1. BaAgInP2 (barium silver indium phosphide) in C2/m, (100) surface, film 12.9 angstroms in thickness: vdW-DF-C09 E_vac − E_CBM 3.2 eV
2. Ga5AlSb6 (gallium aluminum antimonide) in Pmm2, neutral hydrogen at an interstitial site, 24-atom supercell, referenced to the pure elements: r2SCAN+D4 (remark: doubtful: it includes the strain energy of another functional's geometry) formation energy E_f 1.5 eV